| Compound | Symmetry | Case | Theory | Remark | Result |
|---|---|---|---|---|---|
| β-Ga2O3 | C2/m | Al on Ga's site next to a vacancy of O, on the O site with 3 Ga neighbours at a mean 1.91 Å and the Ga site with 6 O neighbours at a mean 2.00 Å, net spin 0 μB at charge +2 and 1 μB at charge +1, in a metastable form at charge +2 | HSE06 + one-dimensional multiphonon theory | one charge is never the lowest (negative U); the pair isn't bound at some charges; one vibration describes it poorly; from an extrapolated curve; other routes probably dominate; such values missed their lab check badly, and real capture can be far faster | direct multiphonon capture cross-section at 300 K (electron capture at charge +2) 1.2e-15 cm²; direct multiphonon capture cross-section at 150 K (electron capture at charge +2) 1.9e-18 cm²; direct multiphonon capture cross-section at 450 K (electron capture at charge +2) 1.1e-14 cm²; direct multiphonon capture coefficient at 300 K (electron capture at charge +2) 2.8e-08 cm³/s; activation energy of the capture cross-section near 300 K (electron capture at charge +2) 0.17 eV |
| hafnium oxide | Pca21 | C atom occupying an O lattice site (C(O)), 4-fold Hf-coordinated O site, mean distance 2.18 Å, total magnetic moment 0 μB for q = +2 and 1 μB for q = +1, metastable configuration for q = +2 | HSE06 + one-dimensional multiphonon theory | other routes probably dominate; depends on where the coupling is taken; such values missed their lab check badly, and real capture can be far faster | direct multiphonon capture cross-section at 300 K (electron capture at charge +2) 9.6e-22 cm²; direct multiphonon capture cross-section at 150 K (electron capture at charge +2) 3.7e-23 cm²; direct multiphonon capture cross-section at 450 K (electron capture at charge +2) 1.9e-20 cm²; direct multiphonon capture coefficient at 300 K (electron capture at charge +2) 8.1e-15 cm³/s; activation energy of the capture cross-section near 300 K (electron capture at charge +2) 0.17 eV |
| zinc-blende GaAs | F-43m | vacancy of Ga next to interstitial H, net spin 2 μB at charge 0 and 1 μB at charge -1 | HSE06 + one-dimensional multiphonon theory | the spin is unsure; from an extrapolated curve; near or past the s-wave limit, so it only shows fast capture; such values missed their lab check badly, and real capture can be far faster | direct multiphonon capture cross-section at 300 K (hole capture at charge -1) 2.6e-13 cm²; direct multiphonon capture cross-section at 150 K (hole capture at charge -1) 6.9e-13 cm²; direct multiphonon capture cross-section at 450 K (hole capture at charge -1) 1.5e-13 cm²; direct multiphonon capture coefficient at 300 K (hole capture at charge -1) 4e-06 cm³/s; activation energy of the capture cross-section near 300 K (hole capture at charge -1) -0.04 eV |
| rutile tin dioxide | - | P atom occupying an O lattice site (P(O)), total spin moment of 1 μB in the +4 charge state and 0 μB in the +3 charge state | DD-r2SCAN + one-dimensional multiphonon theory with HSE06 coupling | it has rearranged away from the named sites; one charge is never the lowest (negative U); the same atoms are lower as another defect; an unsure charge correction; from an extrapolated curve; near or past the s-wave limit, so it only shows fast capture; such values missed their lab check badly, and real capture can be far faster | direct multiphonon capture cross-section at 300 K (electron capture at charge +4) 1.6e-12 cm² |
| hexagonal La2O3 | P-3m1 | Sn on La's site, net spin 1 μB at charge 0 and 0 μB at charge -1 | HSE06 + one-dimensional multiphonon theory | one charge is never the lowest (negative U); other routes probably dominate; such values missed their lab check badly, and real capture can be far faster | direct multiphonon capture cross-section at 300 K (electron capture at charge 0) 1.1e-22 cm²; direct multiphonon capture cross-section at 150 K (electron capture at charge 0) 1.7e-23 cm²; direct multiphonon capture cross-section at 450 K (electron capture at charge 0) 6.3e-22 cm²; direct multiphonon capture coefficient at 300 K (electron capture at charge 0) 1.3e-15 cm³/s; activation energy of the capture cross-section near 300 K (electron capture at charge 0) 0.10 eV |
| α-alumina | - | Pt atom occupying an Al lattice site (Pt(Al)), total spin moment of 1 μB in the 0 charge state and 2 μB in the -1 charge state | HISS + one-dimensional multiphonon theory with HSE06 coupling | other routes probably dominate; depends on where the coupling is taken; such values missed their lab check badly, and real capture can be far faster | direct multiphonon capture cross-section at 300 K (electron capture at charge 0) 9e-23 cm² |
| β-silicon nitride | P63/m | C–vacancy defect pair (C(N)–V(N)), at N sites with 3 Si neighbors (average 1.73 Å) and 3 Si neighbors (average 1.74 Å), spin moment 0 μB in the +2 charge state and 1 μB in the +1 charge state, with the +1 charge state in a metastable structure | r2SCAN + one-dimensional multiphonon theory with HSE06 coupling | one charge is never the lowest (negative U); from an extrapolated curve; other routes probably dominate; depends on where the coupling is taken; such values missed their lab check badly, and real capture can be far faster | direct multiphonon capture cross-section at 300 K (electron capture at charge +2) 3e-20 cm² |
| anatase titanium dioxide | I41/amd | vanadium atom occupying a Ti lattice site, total spin moment of 1 μB in the 0 charge state and 2 μB in the -1 charge state | HSE06 + one-dimensional multiphonon theory | the host also self-traps holes; from an extrapolated curve; other routes probably dominate; depends on where the coupling is taken; such values missed their lab check badly, and real capture can be far faster | direct multiphonon capture cross-section at 300 K (hole capture at charge -1) 5e-23 cm²; direct multiphonon capture cross-section at 150 K (hole capture at charge -1) 2.3e-23 cm²; direct multiphonon capture cross-section at 450 K (hole capture at charge -1) 2.6e-22 cm²; direct multiphonon capture coefficient at 300 K (hole capture at charge -1) 4.8e-16 cm³/s; activation energy of the capture cross-section near 300 K (hole capture at charge -1) 0.07 eV |
| 4H-silicon carbide | - | Mg–F defect pair (Mg(Si)–F(i)), Si(h) site, total magnetization 1 μ_B (q = -2) and 0 μ_B (q = -3) | DD-r2SCAN + one-dimensional multiphonon theory with HSE06 coupling | one charge is never the lowest (negative U); the pair isn't bound at some charges; from an extrapolated curve; other routes probably dominate; such values missed their lab check badly, and real capture can be far faster | direct multiphonon capture cross-section at 300 K (hole capture at charge -3) 4.9e-21 cm² |
| zinc-blende boron arsenide | - | Ti atom occupying a B lattice site (Ti(B)), μ_tot(q = +1) = 0 μB, μ_tot(q = 0) = 1 μB, q = +1 in a metastable atomic configuration | r2SCAN + one-dimensional multiphonon theory with HSE06 coupling | other routes probably dominate; such values missed their lab check badly, and real capture can be far faster | direct multiphonon capture cross-section at 300 K (hole capture at charge 0) 2.4e-22 cm² |
| antiferrodistortive strontium titanate | - | Ir atom occupying a Ti lattice site (Ir(Ti)), total spin moment of 3 μB in the +2 charge state and 2 μB in the +1 charge state | DD-r2SCAN + one-dimensional multiphonon theory with HSE06 coupling | the carrier changes its orbital on the way; depends on the cell's size; may include a distortion of the host itself; from an extrapolated curve; other routes probably dominate; such values missed their lab check badly, and real capture can be far faster | direct multiphonon capture cross-section at 300 K (electron capture at charge +2) 8.6e-20 cm² |
| sphalerite (zinc sulfide) | - | interstitial H (H(i)), total spin moment of 0 μB in the +1 charge state and 1 μB in the 0 charge state | HSE06 + one-dimensional multiphonon theory | a lower electronic state was found; one charge is never the lowest (negative U); one vibration describes it poorly; from an extrapolated curve; other routes probably dominate; such values missed their lab check badly, and real capture can be far faster | direct multiphonon capture cross-section at 300 K (electron capture at charge +1) 3.3e-18 cm²; direct multiphonon capture cross-section at 150 K (electron capture at charge +1) 9.1e-21 cm²; direct multiphonon capture cross-section at 450 K (electron capture at charge +1) 2.3e-17 cm²; direct multiphonon capture coefficient at 300 K (electron capture at charge +1) 8.8e-11 cm³/s; activation energy of the capture cross-section near 300 K (electron capture at charge +1) 0.15 eV |
| wurtzite gallium nitride | - | As–B defect pair (As(N)–B(Ga)), total spin moment of 1 μB in the +1 charge state and 0 μB in the 0 charge state | DD-r2SCAN + one-dimensional multiphonon theory with HSE06 coupling | from an extrapolated curve; near or past the s-wave limit, so it only shows fast capture; such values missed their lab check badly, and real capture can be far faster | direct multiphonon capture cross-section at 300 K (hole capture at charge 0) 3.3e-14 cm² |
| monoclinic zirconia | - | vanadium atom occupying a Zr lattice site, total spin moment of 1 μB in the +2 charge state and 0 μB in the +1 charge state | HSE06 + one-dimensional multiphonon theory | the same atoms are lower as another defect; the host also self-traps holes; such values missed their lab check badly, and real capture can be far faster | direct multiphonon capture cross-section at 300 K (hole capture at charge +1) 3.8e-19 cm²; direct multiphonon capture cross-section at 150 K (hole capture at charge +1) 1.9e-20 cm²; direct multiphonon capture cross-section at 450 K (hole capture at charge +1) 1.7e-18 cm²; direct multiphonon capture coefficient at 300 K (hole capture at charge +1) 2.4e-12 cm³/s; activation energy of the capture cross-section near 300 K (hole capture at charge +1) 0.11 eV |
| wurtzite AlN | P63mc | interstitial N, net spin 1 μB at charge -2 and 0 μB at charge -3 | DD-r2SCAN + one-dimensional multiphonon theory with HSE06 coupling | one charge is never the lowest (negative U); such values missed their lab check badly, and real capture can be far faster | direct multiphonon capture cross-section at 300 K (electron capture at charge -2) 3.2e-20 cm² |
| 2H-tungsten disulfide | P63/mmc | Cl atom occupying a S lattice site (Cl(S)), total spin moment of 0 μB in the +1 charge state and 1 μB in the 0 charge state | HSE06 + one-dimensional multiphonon theory | from an extrapolated curve; such values missed their lab check badly, and real capture can be far faster | direct multiphonon capture cross-section at 300 K (electron capture at charge +1) 2.2e-14 cm²; direct multiphonon capture cross-section at 150 K (electron capture at charge +1) 1.7e-14 cm²; direct multiphonon capture cross-section at 450 K (electron capture at charge +1) 2.8e-14 cm²; direct multiphonon capture coefficient at 300 K (electron capture at charge +1) 3.7e-07 cm³/s; activation energy of the capture cross-section near 300 K (electron capture at charge +1) 0.02 eV |
| bixbyite indium oxide | - | C–H defect pair (C(O)–H(i)), total spin moment of 1 μB in the 0 charge state and 0 μB in the -1 charge state | DD-r2SCAN + one-dimensional multiphonon theory with HSE06 coupling | one charge is never the lowest (negative U); the carrier changes its orbital on the way; the host also self-traps holes; from an extrapolated curve; other routes probably dominate; such values missed their lab check badly, and real capture can be far faster | direct multiphonon capture cross-section at 300 K (hole capture at charge -1) 5.6e-24 cm² |
| argutite (germanium dioxide) | - | N atom occupying an O lattice site (N(O)), μ_tot(q = +5) = 0 μB, μ_tot(q = +4) = 1 μB, q = +5 in a metastable atomic configuration | r2SCAN + one-dimensional multiphonon theory with HSE06 coupling | it has rearranged away from the named sites; the same atoms are lower as another defect; an unsure charge correction; one charge would lose its carrier to a band; from an extrapolated curve; other routes probably dominate; such values missed their lab check badly, and real capture can be far faster | direct multiphonon capture cross-section at 300 K (electron capture at charge +5) 2.6e-19 cm² |
| diamond cubic silicon | - | N–O defect pair (N(Si)–O(i)), total spin moment of 0 μB in the +1 charge state and 1 μB in the 0 charge state | r2SCAN + one-dimensional multiphonon theory with HSE06 coupling | the carrier changes its orbital on the way; such values missed their lab check badly, and real capture can be far faster | direct multiphonon capture cross-section at 300 K (hole capture at charge 0) 4.6e-17 cm² |
| HfSiO4 | I41/amd | Zn on Hf's site, net spin 1 μB at charge +1 and 0 μB at charge 0 | HISS + one-dimensional multiphonon theory with HSE06 coupling | the same atoms are lower as another defect; from an extrapolated curve; near or past the s-wave limit, so it only shows fast capture; such values missed their lab check badly, and real capture can be far faster | direct multiphonon capture cross-section at 300 K (hole capture at charge 0) 2.8e-14 cm² |
| zircon-type ZrSiO4 | - | Si vacancy (V(Si)), μ_tot(q = -1) = 1 μB, μ_tot(q = -2) = 0 μB, q = -2 in a metastable atomic configuration | r2SCAN + one-dimensional multiphonon theory with HSE06 coupling | one charge is never the lowest (negative U); one vibration describes it poorly; the repulsion is overstated; depends on where the coupling is taken; such values missed their lab check badly, and real capture can be far faster | direct multiphonon capture cross-section at 300 K (electron capture at charge -1) 1.7e-19 cm² |
| HfZrO4 | Pc | Ga on Hf's site next to a vacancy of O, on the O site with 2 Hf + 1 Zr neighbours at a mean 2.11 Å, net spin 0 μB at charge +1 and 1 μB at charge 0, in a metastable form at charge +1 | r2SCAN + one-dimensional multiphonon theory with HSE06 coupling | one charge is never the lowest (negative U); the host also self-traps holes; such values missed their lab check badly, and real capture can be far faster | direct multiphonon capture cross-section at 300 K (hole capture at charge 0) 3.3e-23 cm² |
| zinc-blende cadmium telluride | F-43m | Ta atom occupying a Cd lattice site (Ta(Cd)), total spin moment of 1 μB in the +2 charge state and 2 μB in the +1 charge state | r2SCAN + one-dimensional multiphonon theory with HSE06 coupling | other routes probably dominate; such values missed their lab check badly, and real capture can be far faster | direct multiphonon capture cross-section at 300 K (electron capture at charge +2) 2.8e-21 cm²; direct multiphonon capture cross-section at 300 K (hole capture at charge +1) 6.5e-22 cm² |
| α-quartz silica | - | C–K defect pair (C(O)–K(i)), total spin moment of 1 μB in the 0 charge state and 0 μB in the -1 charge state | r2SCAN + one-dimensional multiphonon theory with HSE06 coupling | from an extrapolated curve; other routes probably dominate; such values missed their lab check badly, and real capture can be far faster | direct multiphonon capture cross-section at 300 K (hole capture at charge -1) 7.1e-22 cm² |
| h-boron nitride | - | B vacancy (V(B)), total spin moment of 2 μB in the -1 charge state and 1 μB in the -2 charge state | r2SCAN + one-dimensional multiphonon theory with HSE06 coupling | one vibration describes it poorly; the carrier changes its orbital on the way; other routes probably dominate; such values missed their lab check badly, and real capture can be far faster | direct multiphonon capture cross-section at 300 K (hole capture at charge -2) 1.6e-21 cm² |